hybrid DFT (HSE06) run on RbHfF₅ (No. 64), Ba incorporated on the Rb sublattice (remark: further charges may be stable) finished: (0/+) defect level above the top of the valence band = 8.49 eV, (0/+) defect level below the bottom of the conduction band = 0.62 eV
hybrid DFT (HSE06) run on MgHfN₂ (No. 141), Nb incorporated on the Hf sublattice (remark: further charges may be stable) finished: (0/+) defect level above the top of the valence band = 1.78 eV, (0/+) defect level below the bottom of the conduction band = 0.00 eV
r2SCAN+rVV10 with HSE06 band edges run on wurtzite MgTe (P63mc), interstitial Mg finished: (+/2+) defect level above the top of the valence band = 2.08 eV, (+/2+) defect level below the bottom of the conduction band = 1.29 eV, (0/+) defect level above the top of the valence band = 2.68 eV, (0/+) defect level below the bottom of the conduction band = 0.70 eV
hybrid DFT (HSE06) run on AgVO3·H2O (Pnma), Cl on O's site, site 4c at 0.2 0.25 0.23 finished: (0/+) defect level above the top of the valence band = 1.76 eV, (0/+) defect level below the bottom of the conduction band = 1.57 eV, (−/0) defect level above the top of the valence band = 3.08 eV, (−/0) defect level below the bottom of the conduction band = 0.26 eV
r2SCAN with HSE06 band edges run on luzonite Ga₀.₇₅Al₀.₂₅As, Si incorporated on the Ga sublattice finished: (0/+) defect level above the top of the valence band = 1.65 eV, (0/+) defect level below the bottom of the conduction band = 0.01 eV
hybrid DFT (HSE06) run on alpha-quartz GeO2 (P3121), Al on Ge's site next to F on O's site (remark: Al_Ge–F_O(-2) is lower with its parts further apart) finished: (2−/0) defect level above the top of the valence band = 5.45 eV, (2−/0) defect level below the bottom of the conduction band = 0.02 eV
DFT (r2SCAN) run on 4H-SiC (P63mc), vacancy of C next to a vacancy of Si finished: (0/+) defect level above the top of the valence band = 0.63 eV, (−/0) defect level above the top of the valence band = 1.61 eV, (2−/−) defect level above the top of the valence band = 1.98 eV, (3−/2−) defect level above the top of the valence band = 2.65 eV
DD-RSH-CAM run on Sr3P6O6N8 (P-3), F on O's site (remark: further charges may be stable) finished: (−/+) defect level above the top of the valence band = 4.08 eV, (−/+) defect level below the bottom of the conduction band = 3.29 eV
hybrid DFT (HSE06) run on CuGeAsS (No. 160), Mg incorporated on the Cu sublattice finished: (0/+) defect level above the top of the valence band = 0.37 eV, (0/+) defect level below the bottom of the conduction band = 0.02 eV
hybrid DFT (HSE06) run on Ca3AsCl3 (Pm-3m), As vacancy (remark: further charges may be stable) finished: (+/2+) defect level above the top of the valence band = 0.47 eV, (+/2+) defect level below the bottom of the conduction band = 2.26 eV
PBE0 run on wurtzite zinc oxide (No. 186), Si incorporated on the Zn sublattice paired with Cu incorporated on the Zn sublattice finished: (+/2+) defect level above the top of the valence band = 2.16 eV
DD-RSH-CAM run on Mg₆ZrO₈ (No. 225), O-site vacancy, 24e (0.24, 0, 0) (remark: The perfect crystal gains by a distortion that a defect or a carrier set off in another calculation, so it is probably unstable at 0 K, and these numbers are for the undistorted form) finished: (2−/−) defect level above the top of the valence band = 7.61 eV, (2−/−) defect level below the bottom of the conduction band = 0.52 eV
hybrid DFT (HSE06) run on ordered AlSb₀.₂₅As₀.₇₅ (No. 215), Sb on the Al site finished: (+/2+) defect level above the top of the valence band = 0.74 eV, (+/2+) defect level below the bottom of the conduction band = 0.61 eV, (0/+) defect level above the top of the valence band = 1.09 eV, (0/+) defect level below the bottom of the conduction band = 0.27 eV
PBE0 run on α-quartz SiO2 (P3221), Zr on Si's site next to interstitial Li finished: (0/+) defect level above the top of the valence band = 6.55 eV
r2SCAN with HSE06 band edges run on K₅Na₃Mo₄O₁₆ (No. 1), Mg incorporated on the Na sublattice, 1a site at (0.7, 0.36, 0.08) (remark: further charges may be stable) finished: (0/+) defect level above the top of the valence band = 4.12 eV, (0/+) defect level below the bottom of the conduction band = 1.76 eV
DFT (r2SCAN) run on c-boron nitride, Si incorporated on the B sublattice paired with C incorporated on the N sublattice finished: (0/+) defect level above the top of the valence band = -0.19 eV